| Formula | Space group | System | Functional | Remark | Result |
|---|---|---|---|---|---|
| 4H-SiC | - | P replacing C paired with Sc replacing Si, 4H polytype, charge +1, spin 1/2, on the quasi-cubic site of C and the quasi-cubic site of Si, about Cs symmetry, nucleus: Si with 4 C at 1.86 to 1.88 Å, 1.86 Å from the atom with the most spin, mean of 2 alike | HSE06 | - | net spin on the atom (in its Voronoi cell) 0.000 electrons; net s spin on the atom (in its PAW sphere) -0.003 electrons; net p spin on the atom (in its PAW sphere) -0.007 electrons; net d spin on the atom (in its PAW sphere) 0.009 electrons |
| InP | - | O replacing P paired with S replacing P, charge +1, spin 1/2, about Cs symmetry, nucleus: In with 4 P at 2.55 to 2.58 Å, 4.39 Å from the atom with the most spin, mean of 2 alike | HSE06 | this charge is never the stable one; the isotropic part lacks core polarization | principal ¹¹⁵In hyperfine value (smallest in size) 99.3 MHz; principal ¹¹⁵In hyperfine value (middle in size) 101 MHz; principal ¹¹⁵In hyperfine value (largest in size) 114 MHz |
| monoclinic ZrO₂ | P2₁/c | Si replacing Zr paired with Y replacing Zr, charge -1, C1 symmetry, local vibrational mode: the highest of 3 | HSE06 at r2SCAN's lattice | its lab check passed, but had no case like this | harmonic wavenumber 929 cm-1 |
| Co substituting for Al at the coincidence interface of Al₃Sc(111) with N-terminated TiN(111) | - | 1 solute per 0.87 nm², 1:4 surface unit cell match, twist angle 0°, TiN strain -3.4% and -3.4% | RPBE | not checked against measurements; an idealized interface, with no sites tried inside the TiN | segregation energy from a substitutional site in bulk Al3Sc (negative if bound) (most stable site) 0.00 eV |
| isolated Ni atom dissolved in a-SiOₓ of composition x = 1.5 | - | defect charge 0, energetically preferred site of each cell, arithmetic mean over cells | PBEsol on r2SCAN geometries | not checked against measurements; the glass is a bond-switching model | solution energy (against bulk Ni) 1.36 eV; solution energy (against a free Ni atom) -4.10 eV |
| COH* → CO* + H* on Si/Ti-terminated Ti₅Si₃(0001) | - | - | rev-vdW-DF2 | the program warned about an electronic state | O-H distance in the transition state (breaking bond) 1.19 Å; magnitude of the transition state's imaginary frequency (rigid slab) 1052 cm-1; net Bader charge on the adsorbate in the transition state -1.15 e; zero-point correction to the forward barrier -0.17 eV |
| OH adsorbed on the Cu(100)-c(2×2)-Cl adlayer surface (θ_Cl = 0.5 ML, 4-fold hollow sites) | - | molecular adsorption, coverage 0.99 nm⁻² | r2SCAN+rVV10 | - | shortest bond from adsorbate O to surface Cu 2.04 Å; largest change in O-H bond length on adsorption -0.004 Å |
| CCHCHCO* dissociation to CCHCHC* + O* at the (111) surface of platinum | - | - | rev-vdW-DF2 | this method missed its lab check | activation barrier from the adsorbed reactant 2.43 eV |
| Mg:ZrO₂ in the antipolar Pbca phase, 6.25 cation% Mg, with compensating V_O on 3.12% of O sites | - | epitaxial constraint: polar phase (001), biaxial strain -2%, orientation of lowest energy for this phase, 1 SQS, Zr₃₀Mg₂O₆₂ | r2SCAN+rVV10 | not checked against measurements | shortest edge of the pseudocubic cell 4.966 Å; middle edge of the pseudocubic cell 5.134 Å; longest edge of the pseudocubic cell 5.240 Å |
| amorphous In-Ga-Zn oxide (In:Ga:Zn = 2:1:1) | - | In atom (with a share of the trapped electrons; neighbours O at 2.13, 2.19, 2.20, 2.27 and 2.37 Å; nearest metal In at 2.87 Å; 1.84 Å from the defect) at an O vacancy with one H 2.6 Å away (charge -1; as H on metal; the missing O was bonded to 3 In; the metals nearest to the vacant site are In at 1.7 Å, In at 1.8 Å, In at 2.3 Å, In at 3.1 Å and Ga at 3.4 Å) | r2SCAN ΔSCF | not checked against measurements; a learned potential made the glass; it may ionize in a larger cell; metals trap two of the electrons, and in HSE06 such forms are almost never as stable as charge +1; without the cell's charged background, about 0.2 eV higher per unit of positive charge | core-level In 3d binding-energy shift (relative to its element's mean in the defect-free film) -0.67 eV |
| Ru | P63/mmc | cleavage through a sheet of Te on Ru sites in the (0001) plane, 3.95 Te per nm² or 1 per 4 primitive cells of the plane, neutral cell, cut between atomic planes 2.13 Å apart | r2SCAN+rVV10 on r2SCAN geometries | not checked against measurements | relaxed work of separation (both faces together) 4.65 J/m² |
| TS1 for In-P hydrolysis of In(OH)₂(H₂O)-PH₂ (InP cluster model) in water | - | 6 further explicit waters, in pure water, hydrolysis; at this point: H transfer | B3LYP-D4/C-PCM | - | In-P distance (bond to the leaving group) 2.533 Å; magnitude of the imaginary frequency 1084 cm-1 |
| otherwise clean GaSb(110) surface | - | reaction PH2* → PH* + H* (decomposition of an adsorbed fragment; the group's H moves to a surface Sb atom that is three or more bonds from its site, and its P atom bonds to a surface Ga atom that is two bonds from its site) at two bonded surface atoms (Ga-PH2 and Sb-H), 1.58 nm² surface cell | RPBE//r2SCAN+rVV10 | r2SCAN+rVV10 missed its lab check on barriers; the surface rearranged as it relaxed | activation barrier 1.73 eV; reverse barrier 0.19 eV |
| CHC(O)O* dissociation to CC(O)O* + H* at the (100) surface of rhodium | - | - | harmonic transition-state theory on r2SCAN+rVV10//rev-vdW-DF2 | the same calculation in rev-vdW-DF2 missed its lab check on barriers | log10 of the forward rate constant in s⁻¹ (200 °C) 6.6; log10 of the forward rate constant in s⁻¹ (300 °C) 7.9; log10 of the forward rate constant in s⁻¹ (400 °C) 8.7; log10 of the backward rate constant in s⁻¹ (300 °C, per site at unit coverages) 6.4 |
| clean Si(001)-2×1 | - | band of the twist of GeH2 bonded to two Ge (one mode per cell) at the reacting site after the step Ge2H6(g) → Ge2H5* + H* (at neighbouring atoms of two dimers in one row (bare Si and bare Ge)), 2.4 nm² cell | rev-vdW-DF2 | the product may have lower forms | harmonic wavenumber 579 cm-1 |
| a-InGaZnO (In:Ga:Zn = 3:2:1) | - | 102 O atoms, sample 5, generated by quenching, no defect introduced | r2SCAN | not checked against measurements; a learned potential made the glass | mean initial-state O 1s binding-energy shift (of the 4 bonded to 2 Ga and 1 Zn, relative to the mean of all) 0.25 eV; mean initial-state O 1s binding-energy shift (of the 18 bonded to 2 In and 1 Ga, relative to the mean of all) -0.16 eV; mean initial-state O 1s binding-energy shift (of the 6 bonded to 2 In and 2 Ga, relative to the mean of all) 0.20 eV; mean initial-state O 1s binding-energy shift (of the 12 bonded to 2 In, 1 Ga and 1 Zn, relative to the mean of all) 0.08 eV; mean initial-state O 1s binding-energy shift (of the 5 bonded to 2 In and 2 Zn, relative to the mean of all) -0.06 eV; mean initial-state O 1s binding-energy shift (of the 6 bonded to 3 In, relative to the mean of all) -0.21 eV |
| a-InZnO (In:Zn = 2:1) | - | O atom (bonded to 2 In and 1 Zn at 1.93 to 2.14 Å), sample 4, generated by quenching, no defect introduced | HSE06 on r2SCAN geometries | such values missed their lab check; a learned potential made the glass | quadrupole coupling C_Q of ¹⁷O 6.03 MHz |
| amorphous In-Ga-Zn oxide (In:Ga:Zn = 2:1:3) | - | O atom (neighbours Ga at 2.01 Å (which has 4 O), Ga at 2.01 Å (4 O), Zn at 2.06 Å (4 O), Zn at 2.14 Å (4 O); 2.21 Å from the defect) at an O vacancy (charge +2; the missing O was bonded to 1 In, 1 Ga and 2 Zn; nearest metals Zn at 2.1 Å, Zn at 2.2 Å, In at 2.4 Å, Ga at 2.5 Å and In at 3.0 Å) | r2SCAN with a full core hole | such values missed their lab check; a learned potential made the glass | shift of the onset of the O K-edge absorption (relative to the same atom without the defect) -0.02 eV; shift of the centroid of the O K-edge absorption (relative to the same atom without the defect) -0.59 eV |
| the reaction Cu(hfac)(cod)* → Cu(cyclo[CCH2CH2CHCHCH2CH2CH])(hfac)* + H* on Al-terminated θ-CuAl2(001) precovered with 21.9 Cu per nm² | - | 1.83 nm² cell, cod: 1,5-cyclooctadiene, hfac: hexafluoroacetylacetonate | harmonic transition-state theory on optB88-vdW//rev-vdW-DF2 | the same calculation in rev-vdW-DF2 missed its lab check on clean surfaces' barriers; the surface itself rearranges; the layer rearranges into a lower form than its reference; an adsorbed state may be short-lived; it may split as it lands; counts from the reactant's rearranged layer; the layer is metastable; may be too fast, as any rise to the separated fragments isn't counted | log10 of the forward rate constant in s⁻¹ (200 °C) 3.4; log10 of the forward rate constant in s⁻¹ (300 °C) 5.0; log10 of the forward rate constant in s⁻¹ (400 °C) 6.1 |
| SiHCl₃* → SiHCl₂* + Cl* over RuSi(110) in the CsCl structure type, Ru/Si-terminated, carrying 2.1 TMM/nm² | - | 0.97 nm² cell, tmm: trimethylenemethane | rev-vdW-DF2 | not checked against measurements; it may split as it lands | reaction energy (each species adsorbed separately) -1.23 eV |
| bare MgO(100) | - | surface Mg atom (bonded to 5 O, and to N of the adsorbate; 0.1 Å above the adsorbate-free surface's top heavy atom; one of 2 alike) beside intact adsorbed SiMe2(NMe2)2, coverage 0.71 per nm² | r2SCAN ΔSCF on r2SCAN+rVV10 geometries | its lab check passed, but had no case like this; its calibration, in a metal, may not carry over | core-level Mg 2p3/2 binding energy (from the vacuum level of the adsorbate-free surface, calibrated to one measured line) 53.63 eV |
| transition state of the gas-phase ligand exchange MoCp2Cl2 + SiH3N(CH3)2 → Mo(N(CH3)2)Cp2Cl + SiH3Cl | - | S = 0 pathway, step 2 of 2 | ωB97X-D3(BJ) | - | magnitude of the imaginary frequency 258 cm-1; total Hirshfeld charge on the first reactant's atoms 0.19 e |
| bare GaN(10-10) | - | ordered monolayer of the thiol C7H8S (R-SH → RS* + H*, R = benzyl, H* on a surface anion), 2.43 molecules per nm², 2 per cell | rev-vdW-DF2 | this kind of calculation missed its lab check; such tilts were far too large | mean tilt of the tails from the surface normal 60 degrees |
| cubic Ga₇AlAs₈ | F4̄3m | Zn at an interstitial site, alloy with ordered site occupancies, growth conditions best suited to forming the defect, μ_Zn − μ_Zn(elemental) = 0 eV | r2SCAN with HSE06 band edges | a lower state may be missing; not checked against measurements | formation energy with Fermi level at valence band top (charge +2) 0.87 eV; formation energy with Fermi level at valence band top (charge +1) 1.83 eV; formation energy with Fermi level in mid gap 2.35 eV |